First-principles data

Formula & Symmetry & Case & Functional & Remark & Result \\
\hline
LaPd$_{4}$Al & No. 65 & - & r²SCAN+SOC & - & density of states within about 0.4 eV of the Fermi energy 0.340 states/eV per atom \\
Cu$_{3}$Al$_{4}$ & No. 166 & - & r²SCAN & - & cell length a 2.784 Å; c 42.98 Å \\
rhombohedral antimony & No. 166 & substitutional yttrium dopant (YSb), 1.85% Y substitution & LDA & - & density of states within about 0.4 eV of the Fermi energy 0.240 states/eV per atom \\
YTi$_{2}$Ga$_{2}$ & No. 139 & (100)-oriented surface, 4.0 Å thick film & r²SCAN & - & γ$_{surf}$ 1.61 J m⁻² \\
NbW$_{4}$CrN$_{6}$ & No. 187 & neutral nitrogen monovacancy (VN) (next to 6 W), 48-site supercell & r²SCAN & not the ground state; doubtful: the cells may differ in a second way, such as a distortion that only some of them made, so their differences needn't come from the stated change & maximum change in position of a host atom 0.178 Å \\
Hf2TiN2O3 & Amm2 & - & LDA & doubtful: it includes the strain energy of another functional's geometry & enthalpy of formation -3.09 eV per atom \\
Pt9Cu2In & P4/mmm & neutral Pt vacancy (site 3 of 4), 24-atom cell & MS2 & - & density of states within about 0.4 eV of the Fermi energy 0.854 states/eV per atom \\
ordered Cd$_{0.25}$Zn$_{0.75}$Te & No. 8 & (010)-oriented surface, 8.7 Å thick film & HSE06 & - & valence band maximum below the vacuum level 5.76 eV \\
FrMnBr$_{3}$ & No. 194 & chlorine dopant on a bromine site (ClBr), substituted fraction x = 1/18 & r²SCAN & not the ground state & energy of substitution -0.36 eV \\
HP2-silicon disulfide & No. 14 & copper dopant on a silicon site (CuSi) (site 2 of 3), substituted fraction x = 1/12 & PET-OMat-S (machine-learned potential) & - & energy of substitution 3.51 eV \\
NiVO$_{4}$ & No. 12 & (001)-oriented surface, 6.0 Å thick film & r²SCAN & - & average nearest-neighbor distance 1.760 Å; film thickness measured between the outermost atomic centers 4.483 Å; shortest nearest-neighbor distance 1.625 Å \\
ordered InTe$_{0.5}$S$_{0.5}$ & No. 160 & two-dimensional crystal, number of layers: 2 & HSE06+D3 & - & calculated E$_{g}$^dir 1.258 eV \\